Simulation summary

## substitutional Cl on Cu sites at the θ-CuAl2 (112)[1-10] symmetric tilt boundary, 1.21 solute atoms per nm²
r2SCAN meta-GGA results
remark: may include another fault beside the boundary; a lower structure may exist
nearest-neighbor Cl-Al distance (shortest): 2.27 Å
Δδn (normal expansion, relative to clean GB): 0.12 Å

## the Mo-terminated A15 Mo3Al(001) / 8.2 Cl atoms per nm² / AlMo2-terminated A15 Mo3Al(001) junction, listed from the bottom up, close-packed rows parallel
r2SCAN meta-GGA results
remark: an idealized interface; a lower structure may exist
nearest-neighbor Cl-Al distance (shortest): 2.33 Å
nearest-neighbor Cl-Mo distance (shortest): 2.38 Å

## cubic RhAl [Pm-3m, cubic], one Cl atom captured by the Rh monovacancy, Cl next to 8 Al and 5 Rh
r2SCAN meta-GGA results
shortest Cl-Al interatomic distance: 2.44 Å
shortest Cl-Rh interatomic distance: 2.62 Å
distance from Cl to the nearest ideal Rh lattice site (vacant): 0.46 Å

## OsAl [Pm-3m], Cl migration by the interstitial mechanism, at the highest saddle for diffusion in three dimensions, Cl next to 3 Al and 2 Os
r2SCAN meta-GGA results
shortest Cl-Al interatomic distance: 2.08 Å
shortest Cl-Os interatomic distance: 2.17 Å
distance between the Cl atom and the closest Os site of the perfect lattice: 1.59 Å
Cl jump distance: 1.28 Å

## cubic AuAl2 [Fm-3m, cubic], migration of the Cl interstitial, at the highest saddle for diffusion in three dimensions, Cl next to 3 Al and 2 Au, host Al displaced off the lattice sites
r2SCAN meta-GGA results
shortest Cl-Al interatomic distance: 2.26 Å
shortest Cl-Au interatomic distance: 2.56 Å
distance from Cl to the nearest ideal Al lattice site (vacant): 1.47 Å

## Σ5 (310) symmetric tilt grain boundary about the [001] axis in L12 Al3Sc, with Cl substituting for Sc, 1.89 solute atoms per nm²
r2SCAN meta-GGA results
nearest-neighbor Cl-Al distance (shortest): 2.48 Å
nearest-neighbor Cl-Sc distance (shortest): 2.63 Å
Δδn (normal expansion, relative to clean GB): 0.09 Å